| compound | symmetry | functional | remark | energy of mixing from SnTe and SnSe in the Fm-3m structure [meV/atom] |
|---|---|---|---|---|
| ordered SnTe0.25Se0.75 | #221 | PET-MAD-S 1.6 (machine-learned potential) | doubtful: the cell and its end members may not have kept one structure | 26.77 |